formula	space group	theory	theoretical electronic band gap [eV]
MgS2	Pa-3, No. 205	HSE06	3.6